DFT results

Task: estimate the r2SCAN+rVV10 result for C<sub>12</sub>H<sub>13</sub>NO<sub>4</sub> in P-1.
Answer: nearest-neighbour bond length d(H–N) 1.02 angstrom, nearest-neighbour bond length d(C–H) 1.08 angstrom, nearest-neighbour bond length d(C–O) 1.22 angstrom and first-neighbor distance r(C–C) 1.34 angstrom

Task: estimate the r2SCAN+rVV10 result for NpNaCsCl<sub>6</sub> in P-31c.
Answer: nearest-neighbour bond length d(Np–Cl) 2.61 angstrom, nearest-neighbour bond length d(Na–Cl) 2.77 angstrom and nearest-neighbour bond length d(Cs–Cl) 3.43 angstrom